DFT results

Crystal & Symmetry & System & Functional & Remark & Net moment [μB/atom] \\
\hline
tetragonal K$_{2}$CuO$_{2}$(110) slab & #139 & 10.9 Å film & DFT-LDA & - & 0.00 \\
tetragonal Ru$_{2}$CoCuAl$_{4}$(110) slab & #99 & 6.3 Å film & HISS & - & 0.22 \\
tetragonal MnCo$_{4}$(110) slab & #87 & 3.9 Å film & r2SCAN+rVV10 & - & 2.30 \\
tetragonal KMnCl$_{3}$(100) slab & #127 & 3.4 Å film & GGA-PBEsol & not the ground state & 1.00 \\